First-principles data

Co3Fe4 in R3, at 2.5 GPa by DFT-PBE → relative volume variation -1.303 %